Computed values

| Formula | Symmetry | System | Method | Volume [Å^3/atom] |
|---|---|---|---|---|
| InB₂As₃ | P6̄m2 | at 4 GPa | PBE+D3(BJ) | 17 |
| Ti2Ta2Ru5Al | Amm2 | -1% uniaxial strain along [001] | MACE-MPA-0 (machine-learned potential) | 15 |
| HfW₂TiO₈ | P2/m | under biaxial strain of -2.4% in the (001) plane | DFT-PBEsol | 11 |
| HfNb2TiO8 | Cmm2 | +4.5% biaxial strain in the (010) plane | MACE-MPA-0 (machine-learned potential) | 13 |